P4_2/mnm MgF2(100) on an I-42d CdSnAs2(101) substrate by r2SCAN+rVV10 -> separation work 0.26 J/m2, smallest cross-interface atomic separation 2.45 Å, interface dipole potential 0.36 eV
Im-3m W(110) on R-3m CdCN2(01-12) by r2SCAN+rVV10 (remark: this method failed a lab check: work of separation) -> separation work 1.82 J/m2